First-principles data

| crystal | system | functional | remark | result |
|---|---|---|---|---|
| bare (001) surface of the monoclinic polymorph of ZrO₂ | ordered monolayer of the sulfonic acid C8H18O3S (R-SO3H → RSO3* + H*, R = octyl, H* on a surface anion) | rev-vdW-DF2 | this kind of calculation missed its lab check; at one density or more, includes a rearrangement of the surface | grafting density σ with the lower energy per molecule (tested at 2.48 and 3.73) 2.48 molecules/nm² |
| bare Rh(111) surface | ordered monolayer of the phosphonic acid C11H26NO3P (R-PO(OH)2 → RPO3H* + ½ H2, R = 11-aminoundecyl) | BEEF-vdW on rev-vdW-DF2 geometries | this kind of calculation missed its lab check | packing density with the lowest energy per molecule among 3.22, 4.02 and 4.6 3.22 molecules/nm² |
| unpassivated (110) face of rutile-structured GeO₂ | ordered monolayer of the carboxylic acid C5H10O2 (R-COOH → RCOO* + H*, R = butyl, H* on a surface anion) | r2SCAN+rVV10 on rev-vdW-DF2 geometries | this kind of calculation missed its lab check; sensitive to the slab's thickness; at one density or more, protons moved, so the layer isn't quite the equation's product | packing density with the lowest energy per molecule among 2.8, 3.74 and 4.2 2.80 molecules/nm² |
| bare Ti(0001) | ordered monolayer of the thiol C18H38S (R-SH → RS* + ½ H2, R = octadecyl) | optB88-vdW on rev-vdW-DF2 geometries | this kind of calculation missed its lab check; r2SCAN+rVV10's magnetism here may be an artefact; at one density or more, without spin, though the layer may be magnetic | packing density with the lowest energy per molecule among 3.85, 4.49 and 5.39 3.85 molecules/nm² |
| bare ZrN(100) | ordered monolayer of the thiol C18H38S (R-SH → RS* + ½ H2, R = octadecyl) | rev-vdW-DF2 | this kind of calculation missed its lab check | packing density with the lowest energy per molecule among 3.18, 3.82 and 4.77 3.82 molecules/nm² |
| 4H-SiC(0001) with one OH on every top-layer Si atom | ordered monolayer of the aminosilane C11H19NSi (O-H* + R-SiMe2(NMe2) → O-SiMe2R* + HNMe2, R = benzyl) | r2SCAN+rVV10 on rev-vdW-DF2 geometries | this kind of calculation missed its lab check; on the hexagonally stacked one of this polytype's two terraces | packing density with the lowest energy per molecule among 2.04, 2.44 and 3.05 2.04 molecules/nm² |
| bare Al(111) surface | ordered monolayer of the thiol C11H25NS (R-SH → RS* + ½ H2, R = 11-aminoundecyl) | BEEF-vdW on rev-vdW-DF2 geometries | this kind of calculation missed its lab check | packing density with the lowest energy per molecule among 3.63, 4.15 and 4.84 3.63 molecules/nm² |
| bare Ag(111) surface | ordered monolayer of the thiol C11H22S (R-SH → RS* + ½ H2, R = undec-10-enyl) | BEEF-vdW on rev-vdW-DF2 geometries | this kind of calculation missed its lab check; without the metal adatoms that real thiolates bind | packing density with the lowest energy per molecule among 3.97, 4.63 and 5.56 3.97 molecules/nm² |
| bare Ni(111) | ordered monolayer of the phosphonic acid C12H27O3P (R-PO(OH)2 → RPO3* + H2, R = dodecyl) | BEEF-vdW on rev-vdW-DF2 geometries | this kind of calculation missed its lab check | packing density with the lowest energy per molecule among 3.21, 3.85 and 4.81 3.21 molecules/nm² |
| bare NiAl(110) surface | ordered monolayer of the thiol C8H18S (R-SH → RS* + ½ H2, R = octyl) | BEEF-vdW on rev-vdW-DF2 geometries | this kind of calculation missed its lab check | grafting density σ with the lower energy per molecule (tested at 3.46 and 4.33) 3.46 molecules/nm² |
| bare CoSi2(111), ending in a Si-Co-Si trilayer | ordered monolayer of the carboxylic acid C7H6O2 (R-COOH → RCOO* + ½ H2, R = phenyl) | optB88-vdW on rev-vdW-DF2 geometries | this kind of calculation missed its lab check | grafting density σ with the lower energy per molecule (tested at 3.28 and 4.1) 4.10 molecules/nm² |
| bare WC(0001), ending in W | ordered monolayer of the amine C12H27N (R-NH2 → RNH2*, R = dodecyl) | BEEF-vdW on rev-vdW-DF2 geometries | this kind of calculation missed its lab check | packing density with the lowest energy per molecule among 3.9, 4.55 and 5.47 4.55 molecules/nm² |
| bare Pd(111) surface | ordered monolayer of the phosphonic acid C12H27O3P (R-PO(OH)2 → RPO3H* + ½ H2, R = dodecyl) | rev-vdW-DF2 | this kind of calculation missed its lab check; r2SCAN+rVV10's magnetism here may be an artefact; at one density or more, without spin, though the layer may be magnetic | packing density with the lowest energy per molecule among 3.81, 4.36 and 5.09 3.81 molecules/nm² |
| bare GaN(10-10) surface | ordered monolayer of the phosphonic acid C11H23O3P (R-PO(OH)2 → RPO3H* + H*, R = undec-10-enyl, H* on a surface anion) | optB88-vdW on rev-vdW-DF2 geometries | this kind of calculation missed its lab check; at one density or more, protons moved, so the layer isn't quite the equation's product | packing density with the lowest energy per molecule among 2.43, 3.04 and 4.06 2.43 molecules/nm² |
| uncoated wurtzite-phase ZnO (10-10) | ordered monolayer of the sulfonic acid C8H18O3S (R-SO3H → RSO3* + H*, R = octyl, H* on a surface anion) | BEEF-vdW on rev-vdW-DF2 geometries | this kind of calculation missed its lab check | packing density with the lowest energy per molecule among 2.39, 2.98 and 3.98 2.98 molecules/nm² |
| bare Mo(110) surface | ordered monolayer of the thiol C7H8S (R-SH → RS* + ½ H2, R = benzyl) | r2SCAN+rVV10 on rev-vdW-DF2 geometries | this kind of calculation missed its lab check | packing density with the lowest energy per molecule among 3.58, 4.09 and 4.77 3.58 molecules/nm² |
| bare Ta(110) | ordered monolayer of the phosphonic acid C8H19O3P (R-PO(OH)2 → RPO3* + H2, R = octyl) | BEEF-vdW on rev-vdW-DF2 geometries | this kind of calculation missed its lab check | packing density with the lowest energy per molecule among 3.72, 4.35 and 5.21 3.72 molecules/nm² |
| bare RuAl(110) surface | ordered monolayer of the carboxylic acid C5H10O2 (R-COOH → RCOO* + ½ H2, R = butyl) | BEEF-vdW on rev-vdW-DF2 geometries | this kind of calculation missed its lab check; r2SCAN+rVV10's magnetism here may be an artefact | packing density with the lowest energy per molecule among 3.19, 3.99 and 5.32 3.19 molecules/nm² |
| bare RuO₂(110) surface | ordered monolayer of the amine C6H7N (R-NH2 → RNH2*, R = phenyl) | r2SCAN+rVV10 on rev-vdW-DF2 geometries | this kind of calculation missed its lab check; r2SCAN+rVV10's magnetism here may be an artefact; at one density or more, without spin, though the layer may be magnetic | packing density with the lowest energy per molecule among 2.55, 3.4 and 5.1 2.55 molecules/nm² |
| bare Pt(111) | ordered monolayer of the thiol C11H24OS (R-SH → RS* + ½ H2, R = 11-hydroxyundecyl) | rev-vdW-DF2 | this kind of calculation missed its lab check | packing density with the lowest energy per molecule among 3.75, 4.28 and 5 3.75 molecules/nm² |
| unpassivated (110) face of rutile-structured TiO₂ | ordered monolayer of the carboxylic acid C19H38O2 (R-COOH → RCOO* + H*, R = octadecyl, H* on a surface anion) | optB88-vdW on rev-vdW-DF2 geometries | this kind of calculation missed its lab check; sensitive to the slab's thickness; at one density or more, not every molecule is bonded to the surface; at one density or more, protons moved, so the layer isn't quite the equation's product | packing density with the lowest energy per molecule among 2.61, 3.49 and 5.23 2.61 molecules/nm² |
| bare tetragonal SrTiO3(001), TiO2-ended | ordered monolayer of the thiol C4H10S (R-SH → RS* + H*, R = butyl, H* on a surface anion) | optB88-vdW on rev-vdW-DF2 geometries | this kind of calculation missed its lab check; at one density or more, protons moved, so the layer isn't quite the equation's product | grafting density σ with the lower energy per molecule (tested at 3.3 and 4.95) 4.95 molecules/nm² |
| bare Ir(111) surface | ordered monolayer of the phosphonic acid C8H19O3P (R-PO(OH)2 → RPO3* + H2, R = octyl) | BEEF-vdW on rev-vdW-DF2 geometries | this kind of calculation missed its lab check | packing density with the lowest energy per molecule among 3.93, 4.49 and 5.24 3.93 molecules/nm² |
| bare (1-102)-oriented α-Al₂O₃ substrate | ordered monolayer of C6H6O (R-OH → RO* + H*, R = phenyl, H* on a surface anion) | BEEF-vdW on rev-vdW-DF2 geometries | this kind of calculation missed its lab check | grafting density σ with the lower energy per molecule (tested at 2.74 and 4.11) 2.74 molecules/nm² |
| bare W(110) surface | ordered monolayer of the carboxylic acid C7H6O2 (R-COOH → RCOO* + ½ H2, R = phenyl) | r2SCAN+rVV10 on rev-vdW-DF2 geometries | this kind of calculation missed its lab check; at one density or more, a carboxylate has bent over, and binds through its carbon too; at one density or more, a ring has leant over, and binds through its carbons | packing density with the lowest energy per molecule among 3.54, 4.04 and 4.72 4.04 molecules/nm² |
| bare Re(0001) surface | ordered monolayer of the thiol C4H10S (R-SH → RS* + ½ H2, R = butyl) | rev-vdW-DF2 | this kind of calculation missed its lab check | packing density with the lowest energy per molecule among 3.81, 4.36 and 5.08 4.36 molecules/nm² |
| clean β-Ga₂O₃(010) slab | ordered monolayer of the thiol C12H26S (R-SH → RS* + H*, R = dodecyl, H* on a surface anion) | optB88-vdW on rev-vdW-DF2 geometries | this kind of calculation missed its lab check; at one density or more, includes a rearrangement of the surface | packing density with the lowest energy per molecule among 1.46, 2.91 and 4.37 1.46 molecules/nm² |
| bare Cu(100) surface | ordered monolayer of the sulfonic acid C6H6O3S (R-SO3H → RSO3* + ½ H2, R = phenyl) | rev-vdW-DF2 | this kind of calculation missed its lab check | packing density with the lowest energy per molecule among 3.94, 4.51 and 5.26 3.94 molecules/nm² |
| bare AlN(10-10) surface | ordered monolayer of the carboxylic acid C7HF5O2 (R-COOH → RCOO* + H*, R = pentafluorophenyl, H* on a surface anion) | BEEF-vdW on rev-vdW-DF2 geometries | this kind of calculation missed its lab check | packing density with the lowest energy per molecule among 2.59, 3.24 and 4.32 3.24 molecules/nm² |
| hydrogen-terminated silicon (111) surface with a single hydrogen atom on every outermost silicon atom | ordered monolayer of the alkene C13H27N (Si-H* + R-CH=CH2 → Si-CH2CH2R*, R = 11-aminoundecyl) | BEEF-vdW on rev-vdW-DF2 geometries | this kind of calculation missed its lab check | packing density with the lowest energy per molecule among 3.13, 3.91 and 5.21 3.13 molecules/nm² |
| bare rutile SnO2(110) | ordered monolayer of the phosphonic acid C12H11O3P (R-PO(OH)2 → RPO3H* + H*, R = biphenyl-4-yl, H* on a surface anion) | rev-vdW-DF2 | this kind of calculation missed its lab check; sensitive to the slab's thickness; at one density or more, not every molecule is bonded to the surface; at one density or more, protons moved, so the layer isn't quite the equation's product; at one density or more, a proton has passed between the heads, so the equation gives their average form | packing density with the lowest energy per molecule among 2.33, 3.11 and 4.66 2.33 molecules/nm² |